First-principles data

Ga3Al3As5Sb (space group Cm), +1% (001) biaxial strain by GFN1-xTB (tight binding) => energy relative to the unstrained cell 1.695 meV/atom, mean in-plane stress, positive in tension 1.125 GPa